Simulation summary

Within r2SCAN meta-GGA, HfO₂ (space group Pbcn) is found to have a ⟨ε∞⟩ of 4.384 and an orientationally averaged refractive index in the long-wavelength limit of 2.094. Measurements on HfO2 (phase not stated) find an electronic permittivity of 4 (from refractive index squared) and a refractive index of 1.95 (infrared). Within HSE03, LuAuOSe (space group Cmme) is found to have a computed band gap of 1.0 eV. Mg5CdTe3Se3 (space group Pmm2) was studied in DFT (PBEsol), where its G_Hill equals 34.38 GPa, its Young's modulus (Voigt–Reuss–Hill average) equals 85.75 GPa, its maximum phonon frequency at Γ (simulation cell) equals 267.8 cm^-1, its Poisson's ratio νH in the Hill approximation equals 0.247, its longitudinal sound velocity vl (polycrystalline) equals 4.496 km/s and its shear sound speed (polycrystalline) equals 2.606 km/s. D019 Al₃Y (space group P6₃/mmc) was studied in DFT (PBEsol), where its ab-plane electron-phonon resistivity at 300 K equals 24.59 micro-ohm cm, its c-axis electron-phonon resistivity at 300 K equals 11.61 micro-ohm cm, its electron-phonon coupling constant λ equals 0.287 and its electron mean free path at 300 K equals 10.39 nm. Within rVV10, SbTeS₂ (space group P1) is found to have a formation energy of -0.2 eV/atom. Within PET-OMat-S (machine-learned potential), InAl₂Se₂S₂ (space group Cm) is found to have a formation energy of -0.7 eV/atom. Within PET-OMat-S (machine-learned potential), SnAg₂MgS₄ (space group P-42m) is found to have a formation energy of -0.5 eV/atom. Pd₃Mo (space group R-3m) ([1-100], [11-20] shear strain component = +6.75%) was studied in DFT-LDA, where its mean density of states in a window of roughly ±0.2 eV centred on EF equals 0.946 states/eV per atom, its mean Fermi speed equals 4.166 10⁵ m/s, its strain-induced change in total energy equals 11.29 meV per atom and its stress in shear equals 4.091 GPa.